{"compound": "Rb2Cu2OSe", "space_group": "Amm2", "method": "r²SCAN", "crystal density [g/cm3]": 3.822, "average nearest-neighbor distance [Å]": 2.294, "a [Å]": 4.980, "length of lattice vector b [Å]": 5.112, "c [Å]": 13.41, "mean distance d_avg of the 2 nearest atoms from the O site [Å]": 1.825}